Simulation summary

ordered Rb1.5K0.5Te (P-4m2, No. 115)
functional: r2SCAN+rVV10
minimum K–Te interatomic distance: 3.61 Å
minimum Rb–Te interatomic distance: 3.61 Å

RbNaPuS3 (P21/m, No. 11)
functional: r2SCAN+rVV10
minimum Pu–S interatomic distance: 2.55 Å
minimum Na–S interatomic distance: 2.79 Å
minimum Rb–S interatomic distance: 3.19 Å

CrCo2Ni (R-3m, No. 166)
functional: DFT-r2SCAN
smallest cobalt–cobalt separation d_min: 2.43 Å
minimum Cr–Co interatomic distance: 2.49 Å
minimum Co–Ni interatomic distance: 2.51 Å
minimum Cr–Ni interatomic distance: 2.51 Å

ordered Ba0.5Ca1.5Ge (Pmc21, No. 26)
functional: DFT-r2SCAN
minimum Ca–Ge interatomic distance: 2.97 Å
minimum Ba–Ge interatomic distance: 3.33 Å

C11H12N4O7S (P1, No. 1)
functional: r2SCAN+rVV10
minimum H–O interatomic distance: 0.97 Å
minimum H–N interatomic distance: 1.02 Å
minimum C–H interatomic distance: 1.08 Å
minimum O–N interatomic distance: 1.22 Å
minimum C–N interatomic distance: 1.28 Å
minimum O–S interatomic distance: 1.45 Å

Fe3Co (P4/nmm, No. 129)
functional: DFT-r2SCAN
smallest cobalt–cobalt separation d_min: 2.44 Å
minimum Fe–Co interatomic distance: 2.45 Å
smallest iron–iron separation d_min: 2.47 Å

SrCa2Zn6 (P6/mmm)
functional: DFT-r2SCAN
smallest zinc–zinc separation d_min: 2.52 Å
minimum Ca–Zn interatomic distance: 3.23 Å
minimum Sr–Zn interatomic distance: 3.27 Å

Ti19Se20 (P1)
functional: DFT-r2SCAN
minimum Ti–Se interatomic distance: 2.50 Å

Tl3TmSc2Te6 (C2/m)
functional: r2SCAN+rVV10
minimum Sc–Te interatomic distance: 2.95 Å
minimum Tm–Te interatomic distance: 3.02 Å
minimum Tl–Te interatomic distance: 3.38 Å

La2NiBi4 (P-4m2, No. 115)
functional: r2SCAN+rVV10
minimum Ni–Bi interatomic distance: 2.59 Å
smallest bismuth–bismuth separation d_min: 3.21 Å
minimum La–Ni interatomic distance: 3.22 Å

Sc2TaRu3 (P4/mmm)
functional: DFT-r2SCAN
minimum Ta–Ru interatomic distance: 2.70 Å
minimum Sc–Ru interatomic distance: 2.74 Å

Tl2CeSnTe4 (P2/m)
functional: r2SCAN+rVV10
minimum Sn–Te interatomic distance: 3.12 Å
minimum Ce–Te interatomic distance: 3.13 Å
minimum Tl–Te interatomic distance: 3.38 Å